Computed values

* Cs2ScInTe4 in C2: mBEEF effective mass of electrons 0.76 m_e
* HgBe2SSe2 in P3m1, trigonal: MS-B86bl effective mass of electrons 0.16 m_e
* Au2AsPSe8 in C2, monoclinic: r2SCAN+D3(BJ) effective mass of electrons 0.61 m_e
* hafnium germanate (HfGeO4) in Pmmm, orthorhombic: DFT (LDA) effective mass of electrons 0.28 m_e
* Be2Ge2P3Sb in C2, monoclinic: r2SCAN+rVV10+SOC effective mass of electrons 0.34 m_e
* AuZrPO5 in C2/c, monoclinic: DFT-r2SCAN effective mass of electrons 0.73 m_e
* ScTaO4 in I-4m2: r2SCAN+D3(BJ)-ATM effective mass of electrons 0.51 m_e
* YMg2SbO6 in R3, rhombohedral: SG4 effective mass of electrons 0.42 m_e
* MgZnSi2As4 in Pc, monoclinic: mTASK effective mass of electrons 0.33 m_e
* ScGe2SbSe5 in Cm: HLE17 (remark: doubtful) effective mass of electrons 0.51 m_e
* CdInAlTe4 in I-4, tetragonal: DFT-HSE06 effective mass of electrons 0.17 m_e
* SrSc2ZrO6 in P-3m1, trigonal: DFT-r2SCAN effective mass of electrons 1.10 m_e
* Cu2CrS4 in P-42m: mTASK effective mass of electrons 2.25 m_e
* Mg2Zn4S2Te3Se in C2, monoclinic: DFT-r2SCAN effective mass of electrons 0.17 m_e
* YScIn2N4 in P4mm, tetragonal: rSCAN effective mass of electrons 0.34 m_e
* K2Na2HgAs2 in R-3m, rhombohedral: DFT (LDA) effective mass of electrons 0.23 m_e
* AgCuCdSnS4 in I-4, tetragonal: DFT-HSE06 effective mass of electrons 0.16 m_e
* Be2Zn2TeSe3 in C2: DFT-PBEsol effective mass of electrons 0.23 m_e
* Cs2SnCd2Te4 in C2/m: DFT-HSE06 effective mass of electrons 0.34 m_e
* Hg2GeTe4 in I-42m, tetragonal: DFT-PBEsol effective mass of electrons 0.05 m_e
* Sb2SO6 in C2/c, monoclinic: r2SCAN+D3(BJ) (remark: doubtful) effective mass of electrons 0.86 m_e
* Mg2PbO4 in Fd-3m, cubic: DFT (LDA) effective mass of electrons 0.12 m_e
* Cs5AuS2Se in P4/mmm: DFT-r2SCAN effective mass of electrons 0.46 m_e
* SnSi3GeO9 in C2, monoclinic: DFT-PBEsol effective mass of electrons 1.79 m_e
* Ba4PBiO in I4mm, tetragonal: DFT-PBEsol effective mass of electrons 0.18 m_e
* La2SeO5 in Aem2, orthorhombic: rVV10 effective mass of electrons 2.51 m_e
* BaTaNbO6 in Cm, monoclinic: DFT (LDA) effective mass of electrons 1.20 m_e
* indium(III) arsenate (InAsO4) in I-4, tetragonal: mBJ effective mass of electrons 0.71 m_e
* LiBiCl6 in P312: DFT-PBEsol (remark: doubtful) effective mass of electrons 0.30 m_e
* scandium monosilicate (Sc2SiO5) in I41/amd, tetragonal: DFT-r2SCAN effective mass of electrons 0.80 m_e
* AlAsSiSe in P3m1: r2SCAN+D3(BJ) effective mass of electrons 0.47 m_e
* BeHgCdO3 in Imm2, orthorhombic: LMBJ effective mass of electrons 0.27 m_e